Computed values

Task: estimate the r2SCAN+D3(BJ) result for Lu2OIBr in C2/m.
Answer: first-shell ⟨d⟩ at the Lu site 2.221 angstrom